Calculated properties

formula & space group & functional & result \\
\hline
Sn$_{3}$ZnLa$_{5}$ & P6$_{3}$/mcm & r2SCAN meta-GGA & Curie temperature 281 K; mean field temperature 528 K; Curie Weiss temperature 528 K \\
rutile MoO2 & P42/mnm & r2SCAN meta-GGA & Curie temperature 486 K; mean field temperature 756 K; Curie Weiss temperature 756 K \\
Sn$_{2}$MnHf$_{6}$ & P-62m & r2SCAN meta-GGA & Curie temperature 279 K; spin wave stiffness 390 meV Å²; exchange stiffness 2.2 pJ/m \\
Ti$_{3}$Te$_{4}$ & C2/m & r2SCAN meta-GGA & Curie temperature 113 K \\
Mn$_{3}$SeI$_{7}$ & P3m1 & r2SCAN meta-GGA & Curie temperature 369 K; mean field temperature 420 K; Curie Weiss temperature 420 K; magnon bandwidth 79 meV; spin wave stiffness 558 meV Å²; exchange stiffness 7.6 pJ/m \\
Bi$_{2}$Sn$_{2}$La$_{5}$ & Cmce & r2SCAN meta-GGA & Curie temperature 82 K; mean field temperature 99 K; Curie Weiss temperature 99 K; magnon bandwidth 77 meV \\
IrSc$_{6}$As$_{2}$ & P-62m & r2SCAN meta-GGA & Curie temperature 258 K; spin wave stiffness 352 meV Å²; exchange stiffness 2.8 pJ/m \\
SnAlNb$_{6}$ & Pm-3 & r2SCAN meta-GGA & Curie temperature 34 K; mean field temperature 37 K; Curie Weiss temperature 37 K; magnon bandwidth 114 meV \\
Rh$_{4}$Cu$_{3}$CaO$_{12}$ & Im-3 & r2SCAN meta-GGA & Curie temperature 56 K; spin wave stiffness 584 meV Å²; exchange stiffness 1.2 pJ/m \\
trigonal EuMg5As4 & P-3m1 & r2SCAN+U & Curie temperature 7.6 K; mean field temperature 16 K; Curie Weiss temperature 16 K; magnon bandwidth 1.7 meV \\
hexagonal perovskite Ir$_{2}$NiBa$_{3}$O$_{9}$ & - & r2SCAN meta-GGA & Curie temperature 166 K; spin wave stiffness 103 meV Å²; exchange stiffness 1.2 pJ/m \\
Zn3Fe4Mo6O24 & P-1 & r2SCAN meta-GGA & Curie temperature 59 K; mean field temperature 243 K; Curie Weiss temperature -18 K; magnon bandwidth 191 meV; spin wave stiffness 25 meV Å²; exchange stiffness 0.28 pJ/m \\
Ag5Co3F12 & P-62m & r2SCAN meta-GGA & Curie temperature 13 K; mean field temperature 28 K; Curie Weiss temperature 28 K; magnon bandwidth 8.1 meV; spin wave stiffness 7.2 meV Å²; exchange stiffness 0.11 pJ/m \\
Cs3AgCa2Cl9 & P-3m1 & r2SCAN meta-GGA & Curie temperature 31 K \\
PdMn$_{2}$Zr$_{3}$ & P4/mmm & r2SCAN meta-GGA & Curie temperature 1040 K; mean field temperature 1360 K; Curie Weiss temperature 1360 K; magnon bandwidth 443 meV; spin wave stiffness 944 meV Å²; exchange stiffness 15 pJ/m \\
Re$_{2}$LuBa$_{4}$O$_{12}$ & R-3m & r2SCAN meta-GGA & Curie temperature 120 K \\